Calculated properties

| crystal | symmetry | theory | remark | calculated band gap [eV] |
|---|---|---|---|---|
| Au4Pb | I4/m, #87 | HISS+SOC | doubtful: it relaxed to a cell whose proportions differ from the given one's by over 8% | 0.00 |